## ScNiCuGa in F-43m
a learned potential, at 300 K with vibrations, on a structure that the potential relaxed and DFT didn't results
mean atomic volume at T = 300 K from a machine-learned force field with lattice vibrations: 14.27 A^3/atom

## MnAl2O5 in Cmcm, no. 63
a learned potential, at 300 K with vibrations, on a structure that the potential relaxed and DFT didn't results
mean atomic volume at T = 300 K from a machine-learned force field with lattice vibrations: 9.80 A^3/atom

## Cu4AgZn4Ga in P4/m, no. 83
a learned potential, at 300 K with vibrations, on a structure that the potential relaxed and DFT didn't results
mean atomic volume at T = 300 K from a machine-learned force field with lattice vibrations: 13.59 A^3/atom

## SrYMgZr2N5 in R3m, no. 160
a learned potential, at 300 K with vibrations, on a structure that the potential relaxed and DFT didn't results
mean atomic volume at T = 300 K from a machine-learned force field with lattice vibrations: 13.37 A^3/atom